crystal & space group & system & measured & theory & Debye temperature ΘD from the average sound velocity [K] \\
\hline
VRuPd2 & P4/mmm, tetragonal & - & - & r²SCAN & 457.2 \\
LaPd4Zn & F-43m, cubic & - & - & SevenNet-0 (machine-learned potential) & 161.1 \\
TaV2Ni6Hg3 & Cmmm & on the lattice of TaV2Ni6Zn3 & - & r²SCAN & 369.4 \\
Sr2AsCl & R-3m & - & - & GGA-PBEsol & 232.4 \\
CsK2Au3Sb2 & R-3m, rhombohedral & - & - & WC & 135.5 \\
Sr2Ca3Pt2 & C2/m, monoclinic & - & - & r²SCAN & 181.1 \\
YRu & P63/mmc, hexagonal & - & - & PET-OMAD-S (machine-learned potential) & 297.7 \\
Rb2FeSe2 & Ibam, orthorhombic & - & - & r²SCAN & 160.4 \\
Yb2O2S & P-3m1, trigonal & pressurized to 3 GPa & - & r²SCAN & 405.5 \\
NbB2 & P6/mmm, hexagonal & lattice parameters set to WB2 values & unstrained NbB2 (P6/mmm): Debye temperature = 701 K & GGA-PBEsol & 915.9 \\
Rb2AsSnH & P21/m, monoclinic & - & - & GGA-PBEsol & 155.0 \\
Y2ScAlN4 & C2/m, monoclinic & - & - & GGA-PBEsol & 672.6 \\